{"formula": "C10H26Cl2N6NiO8", "sg": "P-1", "xc": "r2SCAN+rVV10", "occupation n_2p per C atom": 2.4, "C 2p-band center vs. VBM (occupied states) [eV]": -5.72, "occupation n_2p per O atom": 4.9, "O 2p-band center vs. VBM (occupied states) [eV]": -4.58, "occupation n_3p per Cl atom": 5.7, "Cl 3p-band center vs. VBM (occupied states) [eV]": -1.68}
{"formula": "CuMnPa2O8", "sg": "P1", "xc": "r2SCAN", "electron effective mass m_e* at 6° to [1−10] [m₀]": 4.3, "electron effective mass along a direction 12° from [001] [m₀]": 10, "electron effective mass m_e* at 16° to [111] [m₀]": 36}
{"formula": "intermetallic Pt4AgZn8", "sg": "Pmm2", "xc": "r2SCAN", "plasma energy ħω_p [eV]": 5.69, "r.m.s. Fermi speed [×10⁵ m/s]": 8.83, "figure of merit ρ_0λ [×10⁻¹⁶ Ω m²]": 14.1, "minimum unscreened plasma frequency [eV]": 4.45, "maximum plasma frequency [eV]": 7.06, "resistivity scaling figure of merit ρλ for the best axis [×10⁻¹⁶ Ω m²]": 9.57}
{"formula": "Na2Ti2Bi2O (sodium titanium bismuth oxide)", "sg": "I4/mmm", "xc": "r2SCAN", "Ti 3d PDOS at E_F (states/eV/Ti atom)": 0.52, "Bi 6s PDOS at E_F (states/eV/Bi atom)": 0.004, "Bi 6p PDOS at E_F (states/eV/Bi atom)": 0.29, "O 2p PDOS at E_F (states/eV/O atom)": 0.032}
{"formula": "K2Ag3F8", "sg": "P4/mmm", "xc": "r2SCAN", "Ag 4d PDOS at E_F (states/eV/Ag atom)": 0.61, "F 2p PDOS at E_F (states/eV/F atom)": 0.17}
{"formula": "CeFe2Ge2 (cerium iron germanide)", "sg": "I4/mmm", "xc": "r2SCAN", "d ln M/d ln V": 0.57, "hydrostatic bulk modulus [GPa]": 104}
{"formula": "RbTiF4", "sg": "Cmcm", "xc": "HSE06", "calculated E_g (direct) [eV]": 3.45}
{"formula": "(SCl3)(ICl4)", "sg": "P2_1/c", "xc": "r2SCAN+rVV10", "average atomic basin volume of sulfur from Bader analysis [Å^3]": 13.6, "average atomic basin volume of iodine from Bader analysis [Å^3]": 26.8, "average atomic basin volume of chlorine from Bader analysis [Å^3]": 29.0}